Mn2CoGa (F-43m) by DFT (r2SCAN) (remark: doubtful: the run may have ended in a false, metastable or unconverged electronic or spin state; without LO-TO splitting) => top optical phonon 284 cm⁻¹
LaIn$_2$HgSi (I4mm) by hybrid DFT (HSE06) => density of states within about 0.2 eV of the Fermi level 0.315 states/eV per atom
Mg4Sb5As3 (P1) by PET-OMat-S (machine-learned potential) => bulk modulus 34 GPa
Sr$_2$AlNbO$_6$ (Fm$\bar{3}$m), biaxial ε$_∥$ = +3%, (111) plane by hybrid DFT (HSE06) => calculated band gap 4.32 eV